a shorted capacitor of wurtzite Al0.67Sc0.33N (0001) between Ti-ended TiN(111) electrodes, 8 cation planes thick, ordered alloy with zigzag chains of the rarer cation, rock-salt TiN strained to fit the film, abrupt single-domain model, with 1/3 N removed and 1/3 O added for each outermost cation at its top interface, polarized away from the top interface, at the interface that the polarization points toward by r2SCAN+rVV10 (remark: not checked against measurements; the electrode is strained by up to 5.6%) => areal density of Sc(film)–Ti(electrode) contacts 25.3 per nm², minimum Sc(film)–Ti(electrode) interatomic distance d_min 2.77 Å, ⟨d⟩ of Sc(film)–Ti(electrode) contacts 3.68 Å, areal density of Al(film)–Ti(electrode) contacts 21.7 per nm², minimum Al(film)–Ti(electrode) interatomic distance d_min 3.00 Å, ⟨d⟩ of Al(film)–Ti(electrode) contacts 3.02 Å